DFT (r2SCAN) run on VRhZn (space group P4/nmm), -3% biaxial strain in the (001) plane finished: strain normal to the (001) plane = 4.367 %
DFT (r2SCAN) run on FePd (space group I41/amd), +1% biaxial strain in the (001) plane finished: strain normal to the (001) plane = -1.307 %
DFT (r2SCAN) run on GaAl2BN4 (space group I-42m), -2% biaxial strain in the (001) plane finished: strain normal to the (001) plane = 1.865 %
DFT (r2SCAN) run on cesium rubidium telluride Cs3RbTe2 (space group P-4m2), +1.5% biaxial strain in the (001) plane finished: strain normal to the (001) plane = -1.354 %
DFT (r2SCAN) run on CoPt8 intermetallic (space group I4/mmm), +1.5% biaxial strain in the (001) plane finished: strain normal to the (001) plane = -1.956 %
DFT (r2SCAN) run on Al5PSb4 (space group I-4), -2.4% biaxial strain in the (001) plane finished: strain normal to the (001) plane = 2.232 %
DFT (r2SCAN) run on anatase-type TaNO, +0.75% biaxial strain in the (001) plane finished: strain normal to the (001) plane = -1.041 %
hybrid DFT (HSE06) run on scandium gallium aluminum nitride Sc2GaAlN4 (space group P4/mmm), -2.4% biaxial strain in the (001) plane finished: strain normal to the (001) plane = 1.872 %
DFT (r2SCAN) run on lanthanum rhodium arsenide LaRhAs (space group I41md), -0.75% biaxial strain in the (001) plane finished: strain normal to the (001) plane = 0.842 %
hybrid DFT (HSE06) run on scandium aluminum nitride ScAlN2 (space group P4/mmm), +2.4% biaxial strain in the (001) plane finished: strain normal to the (001) plane = -1.545 %
DFT (r2SCAN) run on La3RuZn2 intermetallic (space group P4/mmm), -0.8% biaxial strain in the (001) plane finished: strain normal to the (001) plane = 1.019 %
DFT (r2SCAN) run on tin silicide SnSi7 (space group I-42m), -3% biaxial strain in the (001) plane finished: strain normal to the (001) plane = 2.267 %